Calculated properties

Compound  Case  Theory  Remark  Result
In substituting for one Ru atom at a depth of 0.3 Å in Ru(10-11)  -  r²SCAN+rVV10 on rescaled rev-vdW-DF2 geometries  the same calculation in rev-vdW-DF2 missed its lab check on pure metals  substitution energy (In taken from gaseous InH3 minus 3/2 H2, Ru returned to solid Ru) -3.34 eV; segregation energy (from the like site 4.4 Å deep, negative if this site is favored) -2.23 eV
Ti(CH3)Cl3(ads) → Ti(CH2)Cl3(ads) + H(ads) on Al-terminated Al3Ti(110), CH3-precovered at 7.1 nm⁻²  1.4 nm² cell  r²SCAN+rVV10//rev-vdW-DF2  the same calculation in rev-vdW-DF2 missed its lab check on clean surfaces' barriers; the layer has a lower arrangement that the search missed; the layer rearranges into a higher form than its reference, and a lower one may exist; the search may have missed a lower arrangement of the layer; the layer is metastable; a lower path may have been missed  energy of the transition state relative to the gas-phase reactant 1.59 eV